an Co atom inserted into amorphous GeO2 (q = +2, mean over supercells) was studied in r2SCAN meta-GGA (remark: a learned potential made the glass), where its Bader charge of Co in the initial state of the migration equals 1.40 e, its net magnetic moment (spin) before the hop equals 3 Bohr magnetons, its d_min(Co–X), X = any atom, migration initial state equals 1.97 Å and its strain energy of the amorphous host at the initial state of the hop equals 1.78 eV.

Within r2SCAN meta-GGA, vacancy-mediated Co diffusion in tantalum(III) nitride [P-62m] (on the Ta sublattice, in a pair with one Ta vacancy) is found to have a Q_Bader(Co), lowest-energy state of 0.60 e, a m_Co, lowest-energy state of 1.90 Bohr magnetons, a relaxation volume Ω_rel of the lowest-energy state of -5.8 Å³ and a minimum Co-N distance in the ground state of 2.02 Å.

Within r2SCAN on r2SCAN+rVV10 geometries, a surface Co atom (bonded to 7 Si, and to I of the adsorbate; 0.5 Å below the adsorbate-free surface's top heavy atom; one of 2 alike) beside intact adsorbed HfI4 on adsorbate-free CoSi2(111) cut to expose an intact Si-Co-Si sandwich layer (adsorption density 0.91 nm⁻²) (remark: at best metastable, as a reacted form is lower) is found to have a ground-state q_Bader(Co) of -0.85 e and a q_Bader(Co) with the core hole (hole charge included) of -0.59 e.

Vacancy-mediated Co diffusion in gold dialuminide [Fm-3m] (on the Al sublattice, in a pair with one Al vacancy) was studied in r2SCAN meta-GGA, where its Q_Bader(Co), lowest-energy state equals -0.48 e, its m_Co, lowest-energy state equals 1.38 Bohr magnetons, its relaxation volume Ω_rel of the lowest-energy state equals -6.1 Å³, its minimum Co-Al distance in the ground state equals 2.60 Å and its minimum Co-Au distance in the ground state equals 2.98 Å.

Within r2SCAN on r2SCAN+rVV10 geometries, a surface Co atom (bonded to 9 Co, and to C of the adsorbate; 0.1 Å above the adsorbate-free surface's top heavy atom; one of 3 alike) beside the adsorbed product of the step GaMe3 → GaMe2* + Me* on bare Co(0001) (coverage 1.19 per nm²) (remark: the product may have lower forms) is found to have a ground-state q_Bader(Co) of 0.11 e, a q_Bader(Co) with the core hole (hole charge included) of -0.01 e, a ground-state local spin moment of Co of 1.81 Bohr magnetons and a spin magnetic moment localised on the cobalt site with the core-level vacancy present of 0.49 Bohr magnetons.

Within r2SCAN meta-GGA, vacancy-mediated Co diffusion in titanium monosilicide [Pnma] (replacing silicon, paired with a silicon vacancy, with b < c < a) is found to have a net Bader charge of the Co atom in the transition state of -1.48 e, a local magnetic moment on Co in the transition state of 0 Bohr magnetons, a saddle-point relaxation volume of 3.2 Å³, a shortest Co–Si separation in the transition-state geometry of 2.28 Å and a shortest Co–Ti separation in the transition-state geometry of 2.29 Å.